According to HSE, LiSrAs (lithium strontium arsenide) (P6_3/mmc) has a theoretical band gap of 1.86 eV. According to r2SCAN+rVV10, KCuFe2Se4 (potassium copper iron selenide) (P2) has a theoretical band gap of 0.90 eV. At the HSE level, Cs2CuInCl6 (cesium copper indium chloride) (Imm2) shows a theoretical band gap of 1.95 eV. According to r²SCAN, SrBeGe (strontium beryllium germanide) (P4/nmm) has a theoretical band gap of 0.00 eV. At the HSE level, ruarsite (RuAsS) (P21/c) shows a theoretical band gap of 1.74 eV. As measured, it has an optical gap of 1.2 eV (arsenopyrite type, 298 K, approximate, diffuse reflectance). At the r²SCAN level, Rb2HfZr3O9 (rubidium hafnium zirconium oxide) (P2_1/m) shows a theoretical band gap of 4.01 eV. At the r2SCAN+U level, CoI2 (cobalt iodide) (C2) shows a theoretical band gap of 2.47 eV. According to vdW-DF-cx, MgAl2H8 (magnesium aluminum hydride) (C2) (spin-restricted) has a theoretical band gap of 2.74 eV.